Computed values

r2SCAN+rVV10 run on bare AlN(10-10), surface N atom (bonded to H and 3 Al; level with the adsorbate-free surface's top heavy atom) beside reacted AsH3 (split into AsH2 (on Al) and H (on N)), coverage 1.08 per nm² (remark: other products may be lower) finished: N–H bond length = 1.02 angstrom, minimum N–Al bond length = 1.85 angstrom, max. N-Al bond distance = 1.95 angstrom
r2SCAN+rVV10 run on Si3N4(0001) (β phase, NH2: 6.0 nm⁻², NH: 6.0 nm⁻²), surface N atom (bonded to 2 H and 2 Si; donating 2 H bonds to N; 1.4 Å below the adsorbate-free surface's top heavy atom) beside the adsorbed product of the step N-WCl4* + N2H4 → N-WCl3(NHNH2)* + HCl (earlier: WCl5 binds at N-H and loses Cl as HCl), coverage 0.67 × 10¹⁴ cm⁻² (remark: the product may have lower forms) finished: N–H bond length = 1.05 angstrom, minimum N–Si bond length = 1.81 angstrom, max. N-Si bond distance = 1.82 angstrom, min. donated HB length (H···N) = 1.76 angstrom
r2SCAN+rVV10 run on ZrO2(-111) (monoclinic, hydroxylated, bridging OH at 4.5 nm⁻²), N atom (in C16H41HfN4; bonded to H, 2 C and Hf; donating an H bond to O) of reacted Hf(NEt2)4 (turned into C16H41HfN4 (with H from the slab, on O)), coverage 0.56 × 10¹⁴ cm⁻² (remark: other products may be lower) finished: N–H bond length = 1.04 angstrom, minimum N–C bond length = 1.48 angstrom, max. N-C bond distance = 1.49 angstrom, N–Hf bond length = 2.40 angstrom, r(H···O) as hydrogen-bond donor = 1.79 angstrom, height above the topmost non-hydrogen atom of the adsorbate-free surface = 2.2 angstrom
r2SCAN+rVV10 run on Si(100)-(2×1), with one OH and one H on each dimer, and every OH on the same side of the row, N atom (in a molecule with no bond to the surface; bonded to 2 H and C; accepting an H bond from O, donating an H bond to O) of intact adsorbed BuNH2, coverage 0.85 per nm² (remark: the surface is metastable, as it has a lower form) finished: N–H bond length = 1.02 angstrom, N–C bond length = 1.47 angstrom, accepted H-bond length (H···acceptor, O donor) = 1.59 angstrom, r(H···O) as hydrogen-bond donor = 2.03 angstrom, height above the topmost non-hydrogen atom of the adsorbate-free surface = 0.7 angstrom
r2SCAN+rVV10 run on bare Mo(110) slab, N atom (bonded to H and 2 C, and to Mo of the surface) of intact adsorbed HNEtMe, coverage 0.89 × 10¹⁴ cm⁻² finished: N–H bond length = 1.02 angstrom, minimum N–C bond length = 1.47 angstrom, max. N-C bond distance = 1.49 angstrom, nitrogen–molybdenum bond distance to the surface = 2.34 angstrom, height above the topmost non-hydrogen atom of the adsorbate-free surface = 2.5 angstrom
r2SCAN+rVV10 run on TiN(111), with a full layer of NH in the places of the next N, surface N atom (bonded to H and 3 Ti, and to Ti of the adsorbate; 0.1 Å above the adsorbate-free surface's top heavy atom; one of 2 alike) beside the adsorbed product of the step N-TiCl3* + H → N-TiCl2* + HCl (earlier: TiCl4 binds at N-H and loses Cl as HCl), coverage 1.08 per nm² (remark: an idealized termination; the product may have lower forms) finished: N–H bond length = 1.02 angstrom, minimum N–Ti bond length = 2.08 angstrom, max. N-Ti bond distance = 2.18 angstrom, substrate–adsorbate bond distance d(N–Ti) = 2.10 angstrom
r2SCAN+rVV10 run on distorted form of the adsorbate-free c-TaN(100) surface, N atom (bonded to 3 H, and to Ta of the surface) of intact adsorbed NH3, coverage 0.65 × 10¹⁴ cm⁻² (remark: the thin slab distorts; the surface is metastable, as it has a lower form) finished: N–H bond length = 1.02 angstrom, nitrogen–tantalum bond distance to the surface = 2.27 angstrom, height above the topmost non-hydrogen atom of the adsorbate-free surface = 1.6 angstrom
r2SCAN+rVV10 run on bare Cu(111) slab, N atom (in NH2; bonded to 2 H, and to 2 Cu of the surface; one of 2 alike) of the adsorbed product of the step N2H4 → NH2* + NH2* (N2H4 dissociates at its N-N bond), coverage 1.14 × 10¹⁴ cm⁻² (remark: the product may have lower forms) finished: N–H bond length = 1.02 angstrom, nitrogen–copper bond distance to the surface = 1.96 angstrom, height above the topmost non-hydrogen atom of the adsorbate-free surface = 1.6 angstrom